Simulation summary

Q: What does PBEsol give for the magnesium mercury tungsten oxide MgHgW2O8 in P2?
A: The volume per atom is 12.0 Å³/atom.

Task: estimate the PBE+D3(BJ) result for Bi2Sb2SeTe5 in R3m.
Answer: volume per atom 31.6 Å³/atom

Task: estimate the PET-OMAD-S (machine-learned potential) result for the tungsten molybdenum nitride WMoN2 in P-3m1 (ε_biax = +2% in the (11-20) plane).
Answer: volume per atom 10.1 Å³/atom

Q: What does PET-OMAD-S (machine-learned potential) give for TiGeSi in Fdd2 (at p = 4.5 GPa)?
A: The volume per atom is 14.1 Å³/atom.